DFT results

wurtzite AlN, Be–Mg complex (Be_{Al}–Mg_{Al}), charge 0, spin 1, about C1 symmetry, nucleus: Al with 4 N at 1.87 to 1.92 Å, 3.79 Å from the atom with the most spin
functional: DD-PBE0 on HSE06 geometries
remark: the isotropic part lacks core polarization
isotropic ²⁷Al hyperfine coupling a: -13.3 MHz
axial ²⁷Al hyperfine coupling b (A∥ = a + 2b): 1.10 MHz